First-principles data

According to r2SCAN+rVV10 with HSE06 band edges, P63mc CdS(10-10) on Fm-3m LiH(100) has a valence band offset (CdS relative to LiH) of 0.0158 eV and a conduction band offset (CdS relative to LiH) of -1.76 eV.
According to r2SCAN+rVV10 with HSE06 band edges, P42/mnm MgF2(110) on P63mc AlN(10-10) has a valence band offset (MgF2 relative to AlN) of -4.07 eV and a conduction band offset (MgF2 relative to AlN) of -0.0801 eV.
At the r2SCAN+rVV10 with HSE06 band edges level, cubic Li2S(111) with an antifluorite Na2O(111) overlayer, coincidence cell 2 shows a valence band offset (Na2O relative to Li2S) of 0.196 eV and a conduction band offset (Na2O relative to Li2S) of -0.536 eV.
At the r2SCAN+rVV10 with HSE06 band edges level, monoclinic As2Se3(010) with a hexagonal BN(0001) overlayer shows a valence band offset (BN relative to As2Se3) of -0.981 eV and a conduction band offset (BN relative to As2Se3) of 2.57 eV.
According to r2SCAN+rVV10 with HSE06 band edges, Fm-3m PbS(110) on Ia-3 Y2O3(110) has a valence band offset (PbS relative to Y2O3) of 2.30 eV and a conduction band offset (PbS relative to Y2O3) of -2.93 eV.
According to r2SCAN+rVV10 with HSE06 band edges, R-3m NiBr2(0001) on R-3 SbI3(0001) has a valence band offset (NiBr2 relative to SbI3) of -0.998 eV and a conduction band offset (NiBr2 relative to SbI3) of 0.0944 eV.
At the r2SCAN+rVV10 with HSE06 band edges level, orthorhombic MgB4(100) with a NaCl-type LiI(111) overlayer shows a valence band offset (LiI relative to MgB4) of -2.73 eV and a conduction band offset (LiI relative to MgB4) of 1.56 eV.
According to r2SCAN+rVV10 with HSE06 band edges, cubic CsPbCl3(100) with a cubic LiBr(100) overlayer has a valence band offset (LiBr relative to CsPbCl3) of -1.69 eV and a conduction band offset (LiBr relative to CsPbCl3) of 2.89 eV.
At the r2SCAN+rVV10 with HSE06 band edges level, cubic LaAlO3(110) with a bixbyite Tm2O3(110) overlayer (remark: 4f levels left out) shows a valence band offset (Tm2O3 relative to LaAlO3) of 0.213 eV and a conduction band offset (Tm2O3 relative to LaAlO3) of 0.989 eV.
At the r2SCAN+rVV10 with HSE06 band edges level, cubic PbTiO3(100) with a C-type Lu2Si2O7(110) overlayer shows a valence band offset (Lu2Si2O7 relative to PbTiO3) of -1.55 eV and a conduction band offset (Lu2Si2O7 relative to PbTiO3) of 2.47 eV.
According to r2SCAN+rVV10 with HSE06 band edges, cubic InSb(100) with a cubic SnTe(100) overlayer, coincidence cell 2 has a valence band offset (SnTe relative to InSb) of 0.220 eV and a conduction band offset (SnTe relative to InSb) of 0.386 eV.
At the r2SCAN+rVV10 with HSE06 band edges level, F-43m CuCl(110) on I-43d Bi4Ge3O12(110) shows a valence band offset (CuCl relative to Bi4Ge3O12) of 1.57 eV and a conduction band offset (CuCl relative to Bi4Ge3O12) of -0.650 eV.
At the r2SCAN+rVV10 with HSE06 band edges level, cubic ZnTe(110) with a cubic PbS(100) overlayer, coincidence cell 2 shows a valence band offset (PbS relative to ZnTe) of -0.103 eV and a conduction band offset (PbS relative to ZnTe) of -1.69 eV.
According to r2SCAN+rVV10 with HSE06 band edges, Fm-3m NaCl(100) on P42/mnm MgH2(110), fit 2 has a valence band offset (NaCl relative to MgH2) of -1.39 eV and a conduction band offset (NaCl relative to MgH2) of 0.420 eV.
At the r2SCAN+rVV10 with HSE06 band edges level, chalcopyrite CaGeN2(001) with a cubic CdF2(110) overlayer, coincidence cell 2 shows a valence band offset (CdF2 relative to CaGeN2) of -4.43 eV and a conduction band offset (CdF2 relative to CaGeN2) of -3.21 eV.
At the r2SCAN+rVV10 with HSE06 band edges level, hexagonal CaP(10-10) with a hexagonal MoS2(0001) overlayer shows a valence band offset (MoS2 relative to CaP) of -0.746 eV and a conduction band offset (MoS2 relative to CaP) of -0.326 eV.